crystal & symmetry & system & functional & remark & result \\
\hline
NiFe2O4 & P4122 & (001) surface & r2SCAN+U & may be polar & γ$_{surf}$ 1.65 J/m² \\
AlPSe$_{2}$S$_{2}$ & P222, No. 16 & - & HSE06 & - & atomic volume 34.0 A^3/atom \\
ordered InAs$_{0.5}$P$_{0.5}$ & P$\bar{4}$m2, No. 115 & - & derived from AFQMC on cohesion (with the RPA's size correction) & - & cohesive energy gain due to electron correlation 1.58 eV atom⁻¹ \\
TlIn3Bi4 & P-43m & no spin & r2SCAN+rVV10 & - & ΔE$_{f}$ 0.04 eV atom⁻¹ \\
CaO3 & Aea2 & (100) surface & r2SCAN & - & E$_{vac}$ − E$_{VBM}$ 4.89 eV \\
VB$_{2}$O$_{4}$ & C2/c, No. 15 & - & the RPA on the spins' coupling (on r2SCAN+U's orbitals) & - & RPA energy difference ΔE = E(AFM) − E(FM) -270 meV per magnetic atom \\
ZnNi9O10 & P-1 & - & HSE06 & - & maximum local magnetic moment 1.69 μB; magnetization 0.13 T; min(E$_{non}$-FM) − E$_{FM}$ -94 meV per magnetic atom \\
Li6Sn2O7 & C2/c & - & derived from DFT (r2SCAN) & - & E$_{g}$ (r2SCAN starting point of G0W0) 3.02 eV \\
Ca$_{3}$NbO$_{6}$ & R$\bar{3}$, No. 148 & - & r2SCAN & - & ΔE$_{f}$ -2.98 eV atom⁻¹ \\
Fe$_{2}$Ir$_{3}$ & R$\bar{3}$m, No. 166 & - & PBEsol+DMFT at 600 K with a fixed double counting, paramagnetic & - & band gap of the paramagnetic state from DMFT 0.0 eV; mass renormalisation factor within DMFT 3.20; DMFT Sommerfeld coefficient C$_{el}$/T per formula unit 56.5 mJ/(mol K²); maximum instantaneous local moment along a single axis (DMFT) 2.46 μB; long-lived local magnetic moment (DMFT) 1.90 μB \\
(102) MgAl$_{2}$GeN$_{4}$ surface & I$\bar{4}$2m, No. 121 & - & r2SCAN & - & γ$_{surf}$ 2.26 J/m² \\
Ag$_{2}$Au$_{2}$In & C2/c, No. 15 & - & r2SCAN & - & ΔE$_{f}$ -0.13 eV atom⁻¹ \\